Calculated properties

Compound	Space group	Case	Method	Remark	Result
bare tungsten(110)	-	reaction MoOCl4 → MoOCl3* + Cl* at a full inhibitor layer of trimethoxy(propyl)silane (bound by Si(nPr)(OMe)3 → SiC5H13O2* + CH2O* + ½ H2; 2.0 per nm²), surface cell area 1.48 nm²	optB88-vdW//r2SCAN+rVV10	not checked against measurements; a product has no bond to the surface, and might desorb; the inhibitors move aside, over an unknown barrier	reaction energy (from the separated reactants to the adsorbed products) -2.69 eV
ZnMe2 adsorbed on α-cristobalite SiO2(101) with 2.4 OSiMe3 and 2.4 OH per nm²	-	molecularly adsorbed at 0.61 per nm²	r2SCAN+rVV10	distant slab atoms move, so it may depend on the cell's size; one of several forms of this termination	shortest bond from adsorbate Zn to surface O 2.48 Å; largest change in Zn-C bond length on adsorption 0.016 Å
gas-phase reaction Ir(EtCp)(cod) → Ir(cod) + EtCp	-	cod: 1,5-cyclooctadiene	r2SCAN+rVV10//PBE0-D3(BJ)	not checked against measurements	reaction enthalpy at 298 K 451.3 kJ/mol
hydroxylated wurtzite ZnO(0001), with 5.6 bridging OH per nm²	-	reaction O-H* + AlCl3 → O-AlCl2* + HCl (first ligand exchange), 1.08 nm² cell	transition-state theory on HSE06-D3(BJ)//r2SCAN+rVV10	r2SCAN+rVV10 missed its lab check on barriers; the polar slab has an unscreened field	log10 of the rate constant of crossing the barrier in s⁻¹ (from an intermediate, 100 °C) -17.2; log10 of the rate constant of crossing the barrier in s⁻¹ (from an intermediate, 200 °C) -10.6; log10 of the rate constant of crossing the barrier in s⁻¹ (from an intermediate, 300 °C) -6.3; log10 of the rate constant of crossing the barrier in s⁻¹ (from an intermediate, 400 °C) -3.3
an isolated pair of neutral Sc and Ru atoms	-	lowest electronic state found, head-on collision, by centre-of-mass energy	scalar-relativistic MP2	not checked against measurements	distance of closest approach (at 100 eV) 0.999 Å; distance of closest approach (at 300 eV) 0.798 Å; distance of closest approach (at 1000 eV) 0.583 Å; distance of closest approach (at 3000 eV) 0.400 Å
lone lead atom on a free-standing one-layer 1T-ZrS₂ membrane with two S vacancies, one in each face and as near each other as possible	-	-	rev-vdW-DF2 on r2SCAN+rVV10 geometries	not checked against measurements; may not be converged; the empty opening is metastable; assumes that the spin changes freely	barrier to pass through the sheet from where it lands 1.14 eV
gas-phase negative ion formation via e⁻ + CF₃OCHF₂ → CHF₂OCF₂⁻ + F	-	parent molecule: difluoromethyl trifluoromethyl ether	PBE0-D3(BJ)//ωB97X-D3(BJ)	not checked against measurements	thermochemical threshold energy at 0 K 3.42 eV
bromine transfer to the surface (TiBr₄* → TiBr₃* + Br*) on Si-terminated C54-TiSi₂(111) with an initial Cl adatom density of 10.3 nm⁻²	-	supercell area of 1.36 nm²	harmonic transition-state theory on optB88-vdW//rev-vdW-DF2	the same calculation in rev-vdW-DF2 missed its lab check on clean surfaces' barriers; the surface itself rearranges; the layer rearranges into a lower form than its reference; it may split as it lands; the layer has a lower arrangement that the search missed; the saddle has no imaginary mode on a rigid slab; counts from the reactant's rearranged layer; the top may be too high, as its layer is in a higher form than the reactant's; may include a further rebuilding of the surface; may be too fast, as any rise to the separated fragments isn't counted	log10 of the forward rate constant in s⁻¹ (200 °C) 1.4; log10 of the forward rate constant in s⁻¹ (300 °C) 3.2; log10 of the forward rate constant in s⁻¹ (400 °C) 4.4
polar o-phase (Pca21) ZrO₂ (010) film with 3 layers of metal ions and vacuum on both sides	-	polar axis: c, adsorbates: none	PBEsol on r2SCAN+rVV10 geometries	not checked against measurements	energy of the crystal that it was cut from relative to the bulk monoclinic (P21/c) phase 52.3 meV per cation
Rh	Fm-3m	substitutional Ir on the Rh site at the maximum of the generalized stacking fault energy (GSFE) curve for 1/6[11-2] slip on the (111) plane	r2SCAN meta-GGA	not checked against measurements	segregation energy (on the site nearest the fault plane, negative if bound) 0.052 eV; segregation energy (on the lowest site near the fault, negative if bound) -0.009 eV; change in the fault energy per 1% of sites (estimated for a dilute random solution) 1.9 mJ/m²
removal of PH₃ from gaseous InH₂(PH₃) to leave InH₂	-	-	B2GP-PLYP-D3(BJ)//ωB97X-D3(BJ)	not checked against measurements	bond dissociation energy at 0 K 0.38 eV
polar o-phase (Pca21) HfO₂ (111) film with 5 layers of metal ions and vacuum on both sides	-	bulk P along [001], HF surface density of 1 per 45 Å² on each of the two faces	r2SCAN+rVV10	not checked against measurements; sensitive to the arrangement of H	vacuum level at the polarization's positive face minus that at its negative face -2.20 eV; change in ionisation energy from the bare film (from the bulk band edge, mean of both faces) 0.34 eV